- δ-Pd₂Al₃, substitutional vanadium on the Al site (6-fold site), 1/18 substitution: DFT-r2SCAN (remark: doubtful) net spin magnetisation per cell 2.484 μ_B
- Sr₂Pd₄P₃ [I-4m2], substitutional Cl on the P site (4-fold site), 1/15 substitution: r2SCAN+D3(BJ)-ATM electronic DOS in a window of about ±0.4 eV centered on the Fermi energy 0.362 states/eV per atom
- CoNi₈ [I4/mmm], substitutional Li on the Ni site (next to 1 Co and 11 Ni), 1/24 substitution: DFT-PBEsol substitutional energy 0.25 eV
- YRhZn4 [F-43m]: CAM-B3LYP mean atomic volume 15.6 Å³ per atom
- V₂O₅ [Cc], neutral O vacancy (site 5 of 5), calculated in a cell of 28 atoms: DFT-PBEsol net spin magnetisation per cell 1.924 μ_B, largest on-site spin moment 0.550 μ_B
- La₃CrAl₃Ge₂ [P-62m], (10-10) face, 18.6 Å thick film: DFT-PBEsol electronic DOS in a window of about ±0.2 eV centered on the Fermi energy 0.509 states/eV per atom, spin polarization P close to the Fermi level -0.61 %, largest on-site spin moment 2.740 μ_B
- IrZnGa [P-62m], neutral Ga vacancy, calculated in a cell of 27 atoms: DFT-r2SCAN average nearest-neighbor outward relaxation at the defect site -0.059 Å, max. displacement of host atoms 0.197 Å
- Sc₃Rh₂ [P-3m1], (0001) face, 11.0 Å thick film: DFT-HSE06 computed bandgap energy 0.00 eV